Calculated properties

Formula  Symmetry  Functional  Result
monoclinic Sn2Zn4Y3  C2/m, no. 12  r2SCAN  single-crystal elastic constant C44 48.1 GPa; single-crystal elastic constant C55 38.0 GPa; single-crystal elastic constant C66 62.0 GPa; single-crystal elastic constant C15 -19.1 GPa; single-crystal elastic constant C25 2.5 GPa; single-crystal elastic constant C35 -14.4 GPa
triclinic CoSO4F  P-1, no. 2  r2SCAN+U  single-crystal elastic constant C24 16.3 GPa; single-crystal elastic constant C25 0.5 GPa; single-crystal elastic constant C26 2.5 GPa; single-crystal elastic constant C34 -11.6 GPa; single-crystal elastic constant C35 2.4 GPa; single-crystal elastic constant C36 -4.9 GPa